{"formula": "oxygen vacancy (V_O) in amorphous indium germanium oxide with In:Ge = 5:1", "xc": "DFT-HSE06", "remark": "a learned potential made the glass; probably too shallow; leaves out levels buried in the valence band; some of its traps are shallow in r2SCAN, and may ionise in a larger cell", "σ(occupied KS defect level) over sites, q = 0 [eV]": 0.47}